r2SCAN+rVV10 with HSE06 band edges gives the Bi$_{2}$O$_{2}$Te(112)/Si$_{2}$N$_{2}$O(100) heterojunction an E$_{v}$(film) - E$_{v}$(substrate) of 2.94 eV.
r2SCAN+rVV10 with HSE06 band edges gives the GeSe(001)/KCl(110) heterojunction an E$_{v}$(film) - E$_{v}$(substrate) of 3.09 eV and an E$_{c}$(film) - E$_{c}$(substrate) of -2.17 eV.